First-principles data

Pd7Au (Fm-3m), interstitial B / r²SCAN / change in total magnetic moment of the cell on adding one B atom: -2.49 μ_B